Simulation summary

Compound; Case; Theory; Remark; Result
interstitial boron impurity at the Σ3 (111)[1-10] symmetric tilt grain boundary in body-centered cubic tungsten; GB coverage: 1 B/(0.17 nm²), loading: tension along the GB normal, T: 0 K, lateral lattice: fixed, bicrystal: 30 sites, min. width: 4.5 Å, GB spacing: 14 Å, strain reference: clean bicrystal length; DFT-r2SCAN; not fully relaxed; "radius of the largest void, to the nearest nucleus (at 24% strain) 2.7 Å; largest lateral slip between neighbouring atoms (at 24% strain) 2.8 Å"
the Σ5 (310)[001] symmetric tilt grain boundary in fcc Cu; pulled along its normal at 0 K with the lateral lattice held, 40-site bicrystal 3.6 Å across at its narrowest with boundaries 12 Å apart, 450 eV cutoff, strain counted from the clean bicrystal's length; DFT-r2SCAN; not fully relaxed; "radius of the largest void, to the nearest nucleus (at 18% strain) 2.5 Å; largest lateral slip between neighbouring atoms (at 18% strain) 1.2 Å"